DFT results

| compound | symmetry | system | theory | ΔH_sol(V) [eV] | enthalpy of dissolution per V atom at saturation [eV] | misfit volume of V [Å³] |
|---|---|---|---|---|---|---|
| NbSi | Cmcm, no. 63 | dilute solid solution of vanadium | r²SCAN | -0.46 | 0.51 | -3.1 |
| Mo2C | P-31m | dilute V solute | r²SCAN | -0.81 | 0.14 | -2.3 |
| Hf3ZrN | Cm | dilute V solute | r²SCAN | 0.90 | 0.90 | -6.0 |
| Ti3SiN | Cmcm, no. 63 | dilute solid solution of vanadium | r²SCAN | -0.22 | 0.34 | -3.3 |
| Co21Al2B6 | Fm-3m | dilute V solute | r²SCAN | -1.23 | 0.07 | -0.8 |